DFT results

Formula  System  Method  Wiberg bond order, Sn–carboxyl O (minimum)  Highest WBI among the bonds from Sn to the ligand's carboxyl O atoms  Wiberg bond index (WBI) of the Sn–water bond
aqueous [Sn(C₂O₄)₂(H₂O)₂] complex  octahedral, singlet, ligand bound by 4 carboxyl O; ligand, in any protonation state: oxalate  ωB97M-V/SMD//B3LYP-D4 with no outer waters  0.47  0.49  0.38